Calculated properties

## Ge2SiO6 (Ibam)
r2SCAN+rVV10 results
average volume per atom: 15 A^3/atom

## Hf3Zr2TaC4N2 (Pmma)
PBEsol results
magnetic moment: 0.0 μB/atom

## ZrO(OH)2 (P2_1/c)
PBE0 results
computed band gap E_g: 6.8 eV

## Zr5AgIn2 (I4/mcm), (112) slab
r2SCAN results
WF: 3.8 eV

## ZrRuPo (F-43m), (110) surface
r2SCAN results
E_surf: 1.2 J m⁻²

## Rb2Ba5F12 (R-3m)
r2SCAN+rVV10 results
crystal density: 4.59 g/cm³
E_compound − E_competing phases: 40 meV atom⁻¹
cohesive energy: 5.14 eV atom⁻¹

## NbTeSeI2 (P-1)
r2SCAN+D4 results
bulk modulus B: 21 GPa

## Mn2Pt5Cd3 (P4/mmm), elements: metals
r2SCAN results
minimum site-exchange energy of two unlike atoms: 0.56 eV

## MgZnTeSe (R3m)
HSE06 results
computed band gap E_g: 2.1 eV

## Sr19SiO20 (P2_1), (001) slab
r2SCAN results
E_surf: 0.6 J m⁻²

## NaCeGe2N4 (I-4)
r2SCAN results
remark: the magnetic order is undecided
magnetic moment: 0.1 μB/atom

## AcRh (P6_3/mmc)
r2SCAN results
crystal density: 10.08 g/cm³
E_compound − E_competing phases: -95 meV atom⁻¹
cohesive energy: 5.22 eV atom⁻¹
DOS(E_F): 0.26 per eV per atom

## Ti3Rh2AgAu (Cmmm), (100) slab
r2SCAN results
E_surf: 0.9 J m⁻²

## LiIr3O6 (Pnnm), (103) surface
r2SCAN results
E_surf: 1.5 J m⁻²

## HgTiTeO6 (P312)
HSE06 results
computed smallest valence-to-conduction band separation at the same k-point: 3.76 eV

## (C3AsN3BrF7)(C3AsN3F8)3 (P1), (-112) surface
r2SCAN+rVV10 results
E_surf: 0.1 J m⁻²